Sc₂RuAl (space group Fm3̄m, No. 225), at the lattice parameters of Sc₂RuCo | MS2 | D(E) averaged from about 0.2 eV below to about 0.2 eV above EF 0.497 states/eV per atom | Fermi-surface average of vF 4.627 10⁵ m/s
Zr₂Cu₂GeSiAs₂ (space group P4̄m2, No. 115) | PBEsol | compression modulus 136 GPa
NiPt₂Fe (space group P4/mmm, No. 123) | r2SCAN | density 15.49 g/cc | average nearest-neighbor distance 2.651 Å | mean Ni–neighbor distance (12 nearest neighbors) 2.676 Å | mean Pt–neighbor distance (12 nearest neighbors) 2.676 Å; vs measured: density = 15.39 g/cm³ (ferronickelplatinum, calculated from X-ray cell)
GeSiO₄ (space group Cmmm, No. 65), -1% isotropic strain within the (001) plane | WC | calculated band gap Eg 3.30 eV
CdHgS2 (space group R3m) | HSE06 | calculated minimum direct energy gap 1.101 eV
KNa₂TlBr₃Cl (space group Pm, No. 6) | TASK | me* 0.87 m₀
Y₂ZrAl₆ (space group P6/mmm, No. 191), at the lattice parameters of Sc₂ZrAl₆ | LDA | D(E) averaged from about 0.2 eV below to about 0.2 eV above EF 0.313 states/eV per atom
LiZrPtGa (space group F4̄3m, No. 216) | r2SCAN | volume per atom 15.7 Å³/atom
hafnium oxide (HfO₂) (space group Pmn2₁, No. 31) | DD-RSH-CAM+SOC | calculated minimum direct energy gap 6.880 eV; vs measured: HfO2 (phase not stated): smallest direct gap = 5.9 eV
Cd₃Se₂Te (space group C222, No. 21) | HSE06 | calculated minimum direct energy gap 1.358 eV
Ca₄PbTeSe₄ (space group I4/m, No. 87) | PET-OMAD-S (machine-learned potential) | elastic stiffness coefficient c44 20.00 GPa | VRH Poisson's ratio 0.253 | vL (polycrystal) 4.156 km/s | polycrystalline transverse sound velocity 2.392 km/s | θD from the mean sound velocity 262.8 K
In₄AlAs₄Sb (space group R3m, No. 160) | r2SCAN | lattice parameter along the a axis 4.332 Å | unit-cell edge length c 52.89 Å | density 5.261 g/cc | average nearest-neighbor distance 2.608 Å
Y3Tl3ZrTe8 (space group R-3m) | PBEsol | enthalpy of formation -0.98 eV per atom
Cs₂Li₂HfSe₄ (space group C222, No. 21) | LDA | mh* (harmonic average over directions) 1.032 m₀
NiGeF₆ (space group R3̄, No. 148) | LDA | maximum local spin moment 1.688 μB
K2AcYSe4 (space group P2/m) | r2SCAN | lowest optical-branch frequency at the BZ center (negative for an imaginary mode) 58.80 cm-1 | average ε∞ 4.714 | n∞ (orientational average) 2.171
Rh₄Bi₄SeS₃ (space group R3, No. 146) | r2SCAN | volume per atom 20.1 Å³/atom
Lu2Ru3Pt (space group R-3m) | SevenNet-0 (machine-learned potential) | elastic stiffness coefficient c44 28.02 GPa | VRH Poisson's ratio 0.427 | vL (polycrystal) 4.202 km/s | polycrystalline transverse sound velocity 1.496 km/s | θD from the mean sound velocity 194.3 K
Zr₃V₂CN₄ (space group P3m1, No. 156) | PBEsol+DMFT | largest long-lived d-shell local moment in the paramagnetic state 0.277 μB | largest instantaneous d-electron local moment 1.713 μB | mass enhancement m*/m 1.148
YB (space group Cmcm, No. 63) | MACE-MPA-0 (machine-learned potential) (remark: without LO-TO splitting) | top zone-centre optical mode 877 cm-1
zinc-blende cobalt mononitride, -1.5% uniaxial deformation along [110] | r2SCAN | lowest optical-branch frequency at the BZ center (negative for an imaginary mode) 638.3 cm-1
ruthenium (Ru) | rev-vdW-DF2 | D(E) averaged from about 0.2 eV below to about 0.2 eV above EF 0.818 states/eV per atom | Fermi-surface average of vF 6.453 10⁵ m/s
chromium diphosphide (CrP₂) (space group P6̄m2, No. 187) | PBEsol | lowest optical-branch frequency at the BZ center (negative for an imaginary mode) 301.8 cm-1
ZnSnBi₂ (space group R3m, No. 160) | OFR2 | D(E) averaged from about 0.2 eV below to about 0.2 eV above EF 0.142 states/eV per atom
MgZn₂AsClI₂ (space group Pm, No. 6) | DD-r2SCANH+SOC | calculated band gap Eg 3.36 eV
La₃AlS (space group Pm3̄m, No. 221) | HSE06 | compression modulus 56 GPa
Mn₂PdGe (space group P4/mmm, No. 123) | PBEsol | enthalpy of formation -0.12 eV per atom
In₅PSb₄ (space group R3m, No. 160), +3% isotropic strain within the (0001) plane | r2SCAN+SOC | D(E) averaged from about 0.2 eV below to about 0.2 eV above EF 0.036 states/eV per atom | strain energy per atom 16.93 meV/atom | mean in-plane stress (negative in compression) 2.594 GPa
Hf₂SnS₅Se (space group P3m1, No. 156) | rVV10 | compression modulus 38 GPa
VSi₂I₆ (space group C2/m, No. 12) | r2SCAN+rVV10 (remark: without LO-TO splitting) | top zone-centre optical mode 255 cm-1
Sr₂CuPdCl₈ (space group Fmmm, No. 69) | r2SCAN (remark: not the ground state) | volume per atom 25.3 Å³/atom
LaH₂I (space group R3̄m, No. 166) | rVV10 | compression modulus 35 GPa